DFT results

formula & space group & method & remark & net magnetic moment [μB/atom] \\
\hline
Co$_2$Ni$_2$BeSi$_3$ & Pn$\bar{3}$m & r2SCAN & - & 0.00 \\
Ge$_{15}$As$_8$Te$_4$ & Pm$\bar{3}$n & r²SCAN+rVV10 & - & 0.00 \\
HfRuTe & F$\bar{4}$3m & r2SCAN & - & 0.00 \\
ZnMoO$_4$ & P2/c & r2SCAN & - & 0.00 \\
Al$_8$Sb$_3$As$_5$ & P$\bar{4}$2m & r²SCAN+rVV10 & - & 0.00 \\
Sr$_3$NiCu$_2$ & P$\bar{3}$m1 & r2SCAN & the magnetic order is undecided & 0.03 \\
ZnTcO$_3$F$_3$ & Pmn2$_1$ & r²SCAN+rVV10 & - & 0.00 \\
Na11Zr24N36 & P-31m & r2SCAN & - & 0.00 \\
Ba$_6$SrO$_7$ & R$\bar{3}$ & r2SCAN & - & 0.00 \\
Fe$_3$CrO$_6$ & I$\bar{4}$m2 & r²SCAN+U & - & 0.00 \\
V$_5$B$_6$ & Pmma & r2SCAN & - & 0.00 \\
EuGe16Te31 & P1 & r²SCAN+rVV10 & the magnetic order is undecided & 0.15 \\
W7Mo4Tc2Pb & P4/nmm & r²SCAN+rVV10 & - & 0.00 \\
ZrO(OH)$_2$ & P2$_1$/c & r2SCAN & - & 0.00 \\
CaVO$_2$ & R$\bar{3}$m & r²SCAN+U & - & 0.00 \\
Ti$_2$CrB$_6$ & P6/mmm & r2SCAN & - & 0.22 \\
CsIr$_4$Si$_4$ & Cmmm & r2SCAN & - & 0.00 \\
Nb$_8$SnC$_6$As$_4$ & P2/m & r2SCAN & - & 0.00 \\
Zr(TeO$_3$)$_2$ & P2$_1$ & r2SCAN & - & 0.00 \\
Dy$_2$CdO$_2$(BH$_4$)$_2$Br$_2$ & P$\bar{3}$ & r²SCAN+rVV10 & 4f moments left out & 0.00 \\
Na$_3$LiMo$_6$Se$_8$ & P$\bar{1}$ & r2SCAN & - & 0.00 \\
Ru$_3$IrTe$_8$ & R$\bar{3}$ & r2SCAN & - & 0.00 \\
LiZn$_7$Ni$_7$AlO$_{16}$ & R3m & r²SCAN+U & - & 0.06 \\
KSc$_3$O$_5$ & Cmcm & r²SCAN+rVV10 & - & 0.00 \\
Ac$_3$Cu$_4$Si$_4$ & Immm & PBEsol & - & 0.00 \\
Zn4PS2Cl & I-42m & r2SCAN & - & 0.00 \\
ScNb$_2$Os$_4$Al & P4/mmm & r2SCAN & - & 0.00 \\
CsBiO2 & Pbcm & r2SCAN & - & 0.00 \\
RbReO$_4$ & I4$_1$/a & r²SCAN+rVV10 & - & 0.00 \\
FeTi$_{11}$O$_{24}$ & Immm & r²SCAN+U & - & 0.00 \\
NbMo$_2$ZnN & P4/nmm & PBEsol & - & 0.00 \\
Ba$_4$Mn$_4$MoO$_3$(PO$_4$)(P$_2$O$_7$)$_3$ & P1 & r²SCAN+U & the magnetic order is undecided & 0.02 \\